Calculated properties

gas-phase dissociative ionization e⁻ + TiCl(NMe2)2 → TiCl(NMe2) + NMe2⁺ (rearranged) + 2 e⁻ by PBE0-D3(BJ)//ωB97X-D3(BJ) (remark: not checked against measurements) => thermochemical threshold energy at 0 K 9.30 eV